Computed values

monoclinic LaO6V2 (C2/m), +1.5% equibiaxial strain in (010) by vdW-DF2 → maximum local spin moment 0.506 Bohr magnetons, E_strained − E_unstrained 1.379 meV atom⁻¹, ⟨σ_∥⟩ (tension positive) 1.069 GPa